Li₂NiP₂O₇ in Imma, #74
functional: PET-OMat-S (machine-learned potential)
remark: without LO-TO splitting
maximum zone-center phonon frequency (no LO-TO splitting): 1146 cm⁻¹

In₆AlBN₈ in P4̄2m, #111
functional: GFN1-xTB (tight binding)
remark: without LO-TO splitting
maximum zone-center phonon frequency (no LO-TO splitting): 692 cm⁻¹

NbO₂ in P4₂/mnm, #136, on the lattice of RuO2
functional: MACE-MPA-0 (machine-learned potential)
remark: without LO-TO splitting
maximum zone-center phonon frequency (no LO-TO splitting): 749 cm⁻¹

MnPtAs in F-43m
functional: DFT (PBE)
remark: without LO-TO splitting
maximum zone-center phonon frequency (no LO-TO splitting): 194 cm⁻¹

WS2, sheet, +2% uniaxial strain in its plane, at right angles to a shortest lattice vector, other dimensions held
functional: DFT (PBEsol)
remark: without LO-TO splitting
maximum zone-center phonon frequency (no LO-TO splitting): 433 cm⁻¹

NaSr2SiI in P4mm, +6.75% shear strain between [100] and [001]
functional: PET-MAD-S 1.6 (machine-learned potential)
remark: without LO-TO splitting
maximum zone-center phonon frequency (no LO-TO splitting): 277 cm⁻¹

Cu2InN in Cmcm
functional: PET-MAD-S 1.6 (machine-learned potential)
remark: without LO-TO splitting
maximum zone-center phonon frequency (no LO-TO splitting): 776 cm⁻¹

KInSn2O6 in P4/mmm
functional: MACE-MPA-0 (machine-learned potential)
remark: without LO-TO splitting
maximum zone-center phonon frequency (no LO-TO splitting): 715 cm⁻¹

SnHfO3 in I4/m
functional: SevenNet-0 (machine-learned potential)
remark: without LO-TO splitting
maximum zone-center phonon frequency (no LO-TO splitting): 745 cm⁻¹

ZrTiCl₈ in P2, #3
functional: PBE+D3(BJ)
remark: without LO-TO splitting
maximum zone-center phonon frequency (no LO-TO splitting): 440 cm⁻¹

Ag₂CoSn in Fm3̄m, #225
functional: MACE-MPA-0 (machine-learned potential)
remark: without LO-TO splitting
maximum zone-center phonon frequency (no LO-TO splitting): 158 cm⁻¹

SnVN₂ in R3̄m, #166
functional: PET-OMat-S (machine-learned potential)
remark: without LO-TO splitting
maximum zone-center phonon frequency (no LO-TO splitting): 533 cm⁻¹